Calculated properties

MgHf₂O₅ (Cmcm, #63), -2.4% uniaxial strain along [010], other dimensions held; r2SCAN; average nearest-neighbor distance: 1.991 Å; shortest center-to-vertex distance in the Hf coordination polyhedron: 1.946 Å; maximum distance from Hf to its first-shell neighbors: 2.216 Å
Ag₂CuAl₂ (I4/mmm, #139), on the lattice of Co2CuAl2; PBEsol; average nearest-neighbor distance: 2.436 Å; average distance from the Ag site to its 8 nearest neighbors: 2.586 Å
WMoTe4, sheet, +2.4% biaxial strain in its plane; PBE; average nearest-neighbor distance: 2.756 Å; separation of the outermost nuclei along the surface normal: 3.564 Å; shortest center-to-vertex distance in the Te coordination polyhedron: 2.754 Å; maximum distance from Te to its first-shell neighbors: 2.759 Å
1T-PtSe₂ (P3̄m1, #164), -2.25% biaxial strain in the (0001) plane, other dimensions held; PBE+D3(BJ); average nearest-neighbor distance: 2.503 Å; shortest center-to-vertex distance in the Pt coordination polyhedron: 2.503 Å; maximum distance from Pt to its first-shell neighbors: 2.503 Å